Computed values

* Be2CdPbSe4 (space group I-4): HSE06 hybrid DFT formation energy per atom -0.67 eV atom⁻¹
* MgSc2In (space group P4/mmm): DFT-LDA (remark: doubtful: it includes the strain energy of another functional's geometry) formation energy per atom -0.34 eV atom⁻¹
* TaSiC2 (space group R3m): LAK formation energy per atom 0.03 eV atom⁻¹
* AgHg2InS4 (space group Cm): PET-OMat-S (machine-learned potential) formation energy per atom -0.27 eV atom⁻¹
* BaAs2Sb (space group C2/m): HSE06 hybrid DFT (remark: doubtful: it includes the strain energy of another functional's geometry) formation energy per atom -0.68 eV atom⁻¹
* ordered Al2Se0.5S2.5 (space group P1): DFT (PBEsol) formation energy per atom -1.02 eV atom⁻¹
* RbAg3TeSe (space group P3m1): DFT-LDA formation energy per atom -0.29 eV atom⁻¹
* NbMo3 (space group P4/mmm): DFT-LDA formation energy per atom -0.08 eV atom⁻¹
* TaMo2S5Se (space group P3m1): r2SCAN meta-GGA (remark: doubtful: it includes the strain energy of another functional's geometry) formation energy per atom -1.01 eV atom⁻¹
* LaAgSi2 (space group Cmcm): DFT (PBEsol) formation energy per atom -0.62 eV atom⁻¹
* CaScS2 (space group R-3m): r2SCAN meta-GGA formation energy per atom -2.27 eV atom⁻¹
* ZrNiCuIn (space group F-43m): PET-OMat-S (machine-learned potential) formation energy per atom -0.35 eV atom⁻¹